Crystal & Space group & System & Functional & Remark & Result & experiment \\
\hline
YFe$_2$Al$_3$ & Cmcm & - & r2SCAN + spin-orbit coupling & - & magnetic anisotropy constant 0.022 MJ/m³; magnetic anisotropy energy 0.0069 meV per magnetic atom; magnetic anisotropy field 0.13 T; magnetic hardness parameter 0.39; bound on the energy product 31 kJ/m³ & - \\
C$_{10}$H$_6$N$_2$O$_4$Se$_2$ & P2$_1$/c & - & r2SCAN+rVV10 shifted to the HSE06 gap & - & direct absorption at 589 nm 11 per μm & - \\
BaMnIrP$_2$ & I$\bar{4}$m2 & - & r2SCAN + spin-orbit coupling & - & orbital moments (spins along c, Mn) -0.015 μB; orbital moments (spins along [1 −1 0], Mn) 0.054 μB & - \\
Sr$_2$Sb$_2$O$_2$Se$_3$ & C2/m & F$_\text{O}$ center & r2SCAN with HSE06 band edges & By its imaginary polar vibration the perfect crystal would distort at 0 K, and these numbers are for the undistorted form & transition level above valence band (+1/0) 0.78 eV; transition level below conduction band (+1/0) 0.38 eV; transition level above valence band (0/-1) 0.78 eV; transition level below conduction band (0/-1) 0.38 eV & - \\
Rb$_2$AmO$_3$ & C2/m & - & r2SCAN & - & other spins edge below the valence band top 1.53 eV; other spins edge above the conduction band bottom 2.08 eV & - \\
LaScHfIr2 & I-4m2 & - & r2SCAN & - & field gradient Vzz (Ir) -28.1 ×10²¹ V/m²; field gradient's asymmetry (Ir) 0.09; quadrupole coupling size (Ir) 555 MHz; highest NQR line (Ir) 278 MHz & - \\
AlVO4 & C2/m & Mo on V's site, in the growth that favours it most & r2SCAN with HSE06 band edges & further charges may be stable & formation energy with Fermi level in mid gap -0.80 eV & - \\
Ba3W2O9 & R-3c & W vacancy & r2SCAN with HSE06 band edges & - & transition level above valence band (+1/0) 1.71 eV & - \\
BaAl$_2$Se$_4$ & Cccm & free carriers (electrons) & HSE06 + spin-orbit coupling & - & highest power factor over relaxation time (300 K) 9.0 ×10¹⁰ W/(m K² s); highest power factor over relaxation time (600 K) 23 ×10¹⁰ W/(m K² s); highest power factor over relaxation time (900 K) 33 ×10¹⁰ W/(m K² s) & - \\
Co3Pt & Pmmm & - & r2SCAN + spin-orbit coupling & - & magnetic anisotropy constant 0.051 MJ/m³; magnetic anisotropy energy 0.0052 meV per magnetic atom & Co3Pt (phase not stated): magnetic anisotropy constant 2 MJ/m³ (chemically ordered) \\
HfTiO$_4$ & P$\bar{1}$ & Ti$_\text{Hf}$ center & HSE06 & - & transition level above valence band (+3/+2) 0.59 eV; transition level below conduction band (+3/+2) 4.37 eV; transition level above valence band (+2/0) 1.13 eV; transition level below conduction band (+2/0) 3.82 eV; transition level above valence band (0/-1) 3.68 eV; transition level below conduction band (0/-1) 1.28 eV & - \\
Fe$_6$Ge$_2$N & P4/mmm & - & r2SCAN + spin-orbit coupling & - & magnetic anisotropy constant -0.41 MJ/m³; magnetic anisotropy energy -0.045 meV per magnetic atom & - \\